{"compound": "Sr2PtI", "space_group": "P21/m", "method": "PBEsol", "density of states within about 0.2 eV of the Fermi level [states/eV per atom]": 0.417}
{"compound": "Mo2FeB2", "space_group": "P4/mbm", "method": "WC", "density of states within about 0.2 eV of the Fermi level [states/eV per atom]": 0.525, "spin polarisation near the Fermi level [%]": -33.33, "largest spin moment on one atom [μB]": 1.681}
{"compound": "PbHgSe2", "space_group": "P4/mmm", "method": "MS2", "density of states within about 0.2 eV of the Fermi level [states/eV per atom]": 0.254, "mean Fermi velocity [10⁵ m/s]": 6.376}
{"compound": "CuTlO2", "space_group": "P-4m2", "method": "PBEsol", "density of states within about 0.2 eV of the Fermi level [states/eV per atom]": 0.646, "mean Fermi velocity [10⁵ m/s]": 1.369, "elastic constant C11 [GPa]": 178.8, "elastic constant C12 [GPa]": 100.2, "elastic constant C13 [GPa]": 94.52, "elastic constant C33 [GPa]": 80.03}